Computed values

Q: What does DFT (r2SCAN) give for NbCoSi in R-3m, rhombohedral?
A: The shear modulus (VRH average) is 86.60 GPa, the E<sub>VRH</sub> is 224.8 GPa, the second-order elastic constant C<sub>11</sub> is 300.1 GPa, the second-order elastic constant C<sub>12</sub> is 126.4 GPa and the second-order elastic constant C<sub>13</sub> is 128.8 GPa.